DFT results

Within r²SCAN+D3(BJ), Pt3SeS3Te2 (space group P3m1, #156) (under biaxial strain of -1.2% in the (0001) plane) is found to have a calculated band gap of 0.00 eV.